formula	symmetry	functional	remark	result
FeScSi	P4/nmm	PET-OMat-S (machine-learned potential)	-	lowest ω_opt(Γ) (< 0 if imaginary) 165.8 1/cm
ZnNi2Sc2	Immm	GGA-PBEsol	-	lowest ω_opt(Γ) (< 0 if imaginary) 120.5 1/cm
ScAgAs2	P4/nmm	GGA-PBEsol	-	lowest ω_opt(Γ) (< 0 if imaginary) 57.80 1/cm
Sn3RuSr	I4mm	PET-OMat-S (machine-learned potential)	-	lowest ω_opt(Γ) (< 0 if imaginary) 58.41 1/cm
CoCaLiH6	F-43m	GGA-PBEsol	-	lowest ω_opt(Γ) (< 0 if imaginary) 203.8 1/cm; mean electronic dielectric constant ε∞ 4.607; polarization-averaged long-wavelength refractive index 2.146; Δn (ne − no) 0.000
YMg2Sr	P4/mmm	MACE-MPA-0 (machine-learned potential)	-	lowest ω_opt(Γ) (< 0 if imaginary) 76.26 1/cm
In5GaAs2Sb4	C2	PET-MAD-S 1.6+D3(BJ) (machine-learned potential)	-	lowest ω_opt(Γ) (< 0 if imaginary) 44.03 1/cm
Zr2Pd3NiAl2	P3m1	MACE-MPA-0 (machine-learned potential)	-	lowest ω_opt(Γ) (< 0 if imaginary) 79.37 1/cm
Au3V	P4/nmm	SevenNet-l3i5 (machine-learned potential)	doubtful: it relaxed to a cell whose proportions differ from the given one's by over 8%	lowest ω_opt(Γ) (< 0 if imaginary) 32.39 1/cm
InGa3N2As2	R3m	PET-MAD-S 1.6 (machine-learned potential)	-	lowest ω_opt(Γ) (< 0 if imaginary) 42.17 1/cm
Ni2PtRu	I-4m2	GGA-PBEsol	-	lowest ω_opt(Γ) (< 0 if imaginary) 170.1 1/cm
Sc3SiN	P4/mbm	GGA-PBEsol	-	lowest ω_opt(Γ) (< 0 if imaginary) 89.83 1/cm
CuY2Mg3	P63/mmc	SevenNet-0 (machine-learned potential)	-	lowest ω_opt(Γ) (< 0 if imaginary) -41.27 1/cm
Al2Cu3Pd4	P-3m1	EAM (force field)	-	lowest ω_opt(Γ) (< 0 if imaginary) 44.17 1/cm
AuFeSb4	P21/c	MACE-MPA-0 (machine-learned potential)	-	lowest ω_opt(Γ) (< 0 if imaginary) 47.34 1/cm
AgTeI	C2/m	PET-OMat-S (machine-learned potential)	-	lowest ω_opt(Γ) (< 0 if imaginary) 21.25 1/cm
Ag4Al	I4/m	DFT-LDA	-	lowest ω_opt(Γ) (< 0 if imaginary) 88.60 1/cm
CuZr2Hf	P4/mmm	GGA-PBEsol	-	lowest ω_opt(Γ) (< 0 if imaginary) 94.30 1/cm
Ru2CaGeAs	I4mm	SevenNet-l3i5 (machine-learned potential)	-	lowest ω_opt(Γ) (< 0 if imaginary) 101.7 1/cm
KSnFBr2	P21/m	PET-MAD-S 1.6+D3(BJ) (machine-learned potential)	-	lowest ω_opt(Γ) (< 0 if imaginary) 26.31 1/cm
Ru2NbTi	P4/mmm	PET-OMAD-S (machine-learned potential)	-	lowest ω_opt(Γ) (< 0 if imaginary) 73.39 1/cm
NiLaGeN	P4/nmm	GGA-PBEsol	-	lowest ω_opt(Γ) (< 0 if imaginary) 99.01 1/cm
Al5P3AsSb	R3m	MACE-MPA-0 (machine-learned potential)	-	lowest ω_opt(Γ) (< 0 if imaginary) 50.80 1/cm
InNb4B2P	P-6m2	PET-OMAD-S (machine-learned potential)	-	lowest ω_opt(Γ) (< 0 if imaginary) 76.34 1/cm